Computed values

Formula	Symmetry	Method	Remark	Result
tetragonal Y2HfInN	P4/mmm, No. 123	DFT-HSE06	-	calculated band gap 0.00 eV
monoclinic Ru2RhCo	P2/m, No. 10	SevenNet-l3i5 (machine-learned potential)	without LO-TO splitting	top zone-centre optical mode 250 cm⁻¹
tetragonal LaPdGe	I4_1md, No. 109	DFT-PBEsol	without LO-TO splitting	top zone-centre optical mode 237 cm⁻¹
triclinic InFeF6	P-1, No. 2	DFT-HSE06	-	unit cell dimension c 5.599 Å; calculated density 3.949 g/cm³; mean nearest-neighbour distance 1.950 Å; shortest F–neighbor distance in the first coordination shell 1.932 Å; distance from fluorine to the furthest atom in its first coordination sphere 2.076 Å
rhombohedral CaGeSe2	R-3m, No. 166	DFT-PBEsol	-	highest zone-center phonon frequency of the computed cell 228.6 cm⁻¹
cubic KNaSrSn	F-43m, No. 216	DFT (LDA)	doubtful: the result may owe much to the strain of another method's geometry	calculated band gap 0.62 eV
tetragonal Pt2CuIn	I4/mmm, No. 139	DFT-r2SCAN	-	electronic density of states near the Fermi level (within about 0.2 eV) 0.267 states/eV per atom; average electron speed at the Fermi level 9.999 10⁵ m/s; directionally averaged bare plasma frequency 7.083 eV; ab-plane unscreened plasma frequency 6.354 eV; unscreened plasma frequency along c 8.352 eV; product of resistivity and electron mean free path, averaged over directions 10.57 10⁻¹⁶ Ω m²
rhombohedral LiPtF6	R-3, No. 148	r²SCAN+D3(BJ)+SOC	-	calculated band gap 0.00 eV